DFT results

r2SCAN+rVV10 predicts that the ligand transfer F* + Si(CH3)4 → CH3* + SiF(CH3)3, which hands CH3 to a top Sc atom (originally bonded to 5 F) on fivefold-coordinated site on ScF3(100) (1.62 nm^2 surface supercell) has a Bader charge on the reacting Sc atom in the transition state of 2.21 e, a Bader charge on the reacting F atom in the transition state of -0.85 e, a Bader charge on the reacting Si atom in the transition state of 2.88 e and a Bader charge on the reacting C atom in the transition state of -0.49 e.
r2SCAN+rVV10 predicts that the reaction CH3* + H* → CH4(g) (recombinative desorption) at two bonded surface atoms (Sc-CH3 and N-H) on otherwise clean GaN(10-10) surface (periodic surface cell, 1.32 nm²) has a Bader charge on the reacting Sc atom in the transition state of 1.91 e, a Bader charge on the reacting N atom in the transition state of -1.60 e, a Bader charge on the reacting H atom in the transition state of 0.34 e and a Bader charge on the reacting C atom in the transition state of -0.45 e.